First-principles data

interstitial H defect near the a-SiO₂/β-Ga₂O₃ interface with (010) orientation, 5.3 Å into the β-Ga2O3 from interface 2, bonded to 1 O at charge +1, bonded to 1 O at charge -1 / r²SCAN (remark: one site in one model; shallow levels aren't counted) / stable charge across the gap of β-Ga2O3 1 e
ionizing electron–Fe(CO)₃(PF₃) collision producing Fe(CO)₃ + PF₃⁺ + 2e in the gas phase / ωB97M-V//ωB97X-D3(BJ) (remark: not checked against measurements; a ground state's spin is unsure) / thermochemical onset at 0 K 12.69 eV
Ni at the Σ13 (431)[-111] symmetric tilt grain boundary in fcc Cu, substituting for Cu, 1.02 solute atoms per nm² / LAK + Landauer transport (remark: the same calculation in r2SCAN missed its lab check on pure metals' clean boundaries; the solute hardly binds there; the solute's site lies off the boundary plane; may not be converged) / ΔγGB (specific resistance change from the clean GB) 0.010 fΩ m² / AR 0.157 fΩ m² / average electron reflection coefficient 15.3 % / Landauer conductance per unit cross-sectional area 0.9774 ×10¹⁵ S/m²
CH(ads) on θ-CuAl₂(001) (Al-term., 5.5 N/nm² preadsorbed), slab area 1.46 × 10⁻¹⁴ cm² per cell / RPBE//rev-vdW-DF2 (remark: the same calculation in rev-vdW-DF2 missed its lab check on clean surfaces; the surface itself rearranges) / E_form using CH₄ gas and H₂ gas as references 1.23 eV / shift in adsorption energy vs. the clean surface (positive if weaker) 0.25 eV
4H-silicon carbide, Sc substituting for Si complexed with As substituting for Si, 4H polytype, charge 0, on the Si site with 4 C at 1.89 to 1.90 Å and the Si site with 4 C at 1.88 to 1.89 Å, atom: Sc with 4 C at 2.10 to 2.17 Å, part of the defect / r2SCAN ΔSCF (remark: such values missed their lab check, which had only other elements) / Sc 2p BE shift referenced to the scandium-on-silicon defect with charge -1 0.42 eV / initial-state term of ΔEB(Sc 2p) (reference: Sc on the Si site, defect charge -1) 0.41 eV / final-state component of the Sc 2p CLS (vs. Sc_Si with q = -1) 0.01 eV
SiH3N(CH3)2 adsorbed on Co/Si-terminated CoSi(100) precovered with 3.4 CH2CHCH2 per nm², 1.17 nm² cell / RPBE//rev-vdW-DF2 (remark: the same calculation in rev-vdW-DF2 missed its lab check on clean surfaces; an adsorbed state may be short-lived; it may split as it lands) / ΔE_ads (negative for stable adsorption) 0.96 eV / shift in adsorption energy vs. the clean surface (positive if weaker) 1.77 eV
diamond-cubic Ge (Fd-3m) with 3.12% of its atoms replaced by Mg (1.4×10²¹ cm⁻³), regularly spaced neutral dopants, constrained to the pristine r2SCAN cell, no SO coupling, CBM assigned to the L point / r²SCAN (remark: not checked against measurements) / undoped-host Γ-valley offset EΓ − Ec -0.062 eV / conduction valley shift (EΓ − Ec)_doped − (EΓ − Ec)_undoped 0.040 eV / energy of the Δ valley (0.81 of the way from Γ to X) above the conduction band minimum in the undoped host 0.346 eV / Δ(E_valley − Ec), doped minus undoped, for the CB valley at 0.81 of Γ→X -0.009 eV
molybdenum phosphide (#187), Be substituting for Mo, Δμi ≤ 0 and vacancy E_f ≥ 0 as the only bounds on the rich limits, no limits from other compounds / PBEsol on r2SCAN geometries (remark: not checked against measurements) / heat of solution of bulk beryllium at the Mo-rich limit 2.78 eV / heat of solution of bulk beryllium at the P-rich limit 1.26 eV